Simulation summary

Within optB88-vdW//r2SCAN+rVV10, the reaction HfCp2Cl2 → C10H9Cl2Hf* + H* (by C-H scission; HfCp2Cl2 = dichlorobis(cyclopentadienyl)hafnium) at a full inhibitor layer of (dimethylamino)trimethylsilane (bound by SiMe3(NMe2) → SiC5H14N* + ½ H2; 1.9 per nm²) on bare Ru(0001) surface (surface cell area 1.57 nm²) (remark: not checked against measurements; the inhibitors move aside, over an unknown barrier) is found to have an energy of the adsorbed products relative to the separated reactants of -0.83 eV.

The reaction O-[C3H9Si]* + Hf(NMe2)4 → O-Hf(NMe2)3* + [C3H9Si]NMe2 (Hf(NMe2)4 = tetrakis(dimethylamido)hafnium) at a full inhibitor layer of (dimethylamino)trimethylsilane (bound by SiMe3(NMe2) + H* → SiC3H9* + C2H7N; 0.7 per nm²) on methylated amorphous SiO2 with 2.8 × 10¹⁴ Si-CH3/cm² and 1.4 × 10¹⁴ OH/cm² (SiOCH model) (surface cell area 1.45 nm²) was studied in r2SCAN+rVV10 (remark: not checked against measurements; one patch of a glass that a learned potential made; the slab may have a lower form), where its energy of the adsorbed products relative to the separated reactants equals -0.84 eV and its ΔE_rxn (separated reactants → separated products) equals -0.58 eV.

the reaction TiCp2* → Ti(cyclo[CCHCHCHCH])(Cp)* + H* on Si-terminated C54-TiSi2(111) was studied in optB88-vdW//rev-vdW-DF2 (remark: this method puts whole depositions too far uphill), where its reaction energy with each species adsorbed separately equals -0.53 eV.

The etch step (*N)2SiF2 + HF(g) + HF(g) → (*N)SiF3 + *NH + HF(g) (HF breaking the Si-N back bond, with a second HF as the proton's relay; once the site has reacted with 1 HF) on non-crystalline Si3N4 with areal densities of 4.3 fluorine atoms/nm² and 4.3 NH groups/nm² (Si site with initial bond lengths Si-F 1.58, 1.58 Å and Si-N 1.72, 1.74 Å, breaking the 1.72 Å bond, 1.16 nm² cell) was studied in HSE06-D3(BJ)//r2SCAN+rVV10 (remark: not checked against measurements; its edge-sharing tetrahedra may be unusually reactive; one patch of a glass that a learned potential made; one site of one small amorphous model; the surface is metastable, as it has a lower form), where its ΔE (separated reactants → separated products) equals -0.93 eV and its relative energy of the adsorbed product state (separated reactants = 0) equals -1.65 eV.